DFT results

Task: estimate the ωB97M-V/SMD//B3LYP-D4 result for the HF + GeHF(SiH3)2 reaction yielding GeF2(SiH3)2 + H2 in water (undissociated molecules at 1 mol/L in pure water, no explicit solvent) (remark: checked against only a few measurements; the continuum hydrates HF too weakly).
Answer: G(products) − G(reactants) at 25 °C -42.7 kJ mol⁻¹ and electronic reaction energy -37.7 kJ mol⁻¹

Q: What does B2GP-PLYP-D3(BJ)//ωB97X-D3(BJ) give for the gas-phase dissociative electron attachment e⁻ + RhMe(CO) → RhMe⁻ + CO (remark: not checked against measurements; spin-contaminated)?
A: The minimum energy thermochemically required for the reaction at 0 K is 1.69 eV.

Task: estimate the optB88-vdW//rev-vdW-DF2 result for atomic H coadsorbed with 11.8 preadsorbed F atoms per nm² on Ru(0001) (1.02 nm² cell) (remark: the same calculation in rev-vdW-DF2 missed its lab check on clean surfaces).
Answer: formation energy w.r.t. H2 gas 0.24 eV and ΔE_ads relative to the clean surface (positive = weaker adsorption) 0.80 eV

Q: What does r²SCAN+rVV10 give for single Cu atom on freestanding monolayer 1H-WS2 with a V_W defect (at the transition state for passing through)?
A: The atom-to-midplane distance of the sheet is 0.00 Å, the Bader charge of Cu is 0.62 e, the local magnetic moment on the Cu atom from Hirshfeld partitioning is 0.07 Bohr magnetons, the N↑ − N↓ is 1 Bohr magnetons, the shortest Cu–S distance d_min is 2.32 Å and the shortest Cu–W distance d_min is 2.96 Å.

Task: estimate the r²SCAN+rVV10 result for tBuNH2 adsorbed on amorphous SiO2 with 4.1 OH per nm² (coverage 0.69 per nm², reacted: C4H12N (with H from the surface, unbound)) (remark: this method missed its lab check; one small patch, and a learned potential made the glass; the surface is metastable, as it has a lower form; other products may be lower).
Answer: reactive chemisorption energy, gas-phase reference (negative = exothermic) -1.33 eV

Task: estimate the DFT (r2SCAN) result for an In atom (bonded to 5 O; 3.95 Å from the defect) at an O vacancy (charge +2; the missing O was bonded to 2 In and 1 Zn; nearest metals In at 2.3 Å, In at 2.4 Å, Zn at 2.8 Å, In at 2.8 Å and In at 3.1 Å) in amorphous In-Ga-Zn oxide (In:Ga:Zn = 2:1:2) (remark: not checked against measurements; a learned potential made the glass; without the cell's charged background, about 0.2 eV higher per unit of positive charge; with the core hole its sign may differ).
Answer: In 1s binding energy shift in the initial-state approximation, relative to the In mean in the pristine film 0.30 eV and In 1s binding energy shift in the initial-state approximation, relative to the same atom without the defect 0.23 eV

Q: What does r²SCAN with semicore states give for an O atom (bonded to 2 In and 1 Ga at 1.86 to 2.11 Å) in amorphous 3:1:2 indium-gallium-zinc oxide (defect-free, quenched sample 1) (remark: such values missed their lab check; a learned potential made the glass)?
A: The C_Q(¹⁷O) is 5.39 MHz.

Q: What does r²SCAN+rVV10 give for the reaction HF(g) → F(surface) + 1/2 H2(g) on F-covered RuAl(110) at a coverage of 4.0 F atoms/nm², starting from the clean surface (1.00 nm² cell) (remark: this method missed its lab check; a rebuilt layer, which a real surface needn't reach; r2SCAN+rVV10's magnetism here may be an artefact)?
A: The integral reaction energy at this coverage, averaged from zero coverage is -1.17 eV.